Calculated properties

Compound & Symmetry & Theory & Result \\
\hline
CsAgCrO5 (cesium silver chromium oxide) & P21/m & r2SCAN+U & density 4.19 g/cm³ \\
Li3VS4 (lithium vanadium sulfide) & I-42m & r2SCAN+rVV10 & density 2.06 g/cm³; cohesive energy 3.99 eV/atom \\
NaAlC (sodium aluminum carbide) & P4/nmm & DFT-r2SCAN & density 2.60 g/cm³; energy above competing phases 186 meV/atom; cohesive energy 4.04 eV/atom \\
Pt7Si3 & Im-3m & DFT-r2SCAN & density 15.85 g/cm³; cohesive energy 5.79 eV/atom; states at Fermi level 0.295 per eV per atom \\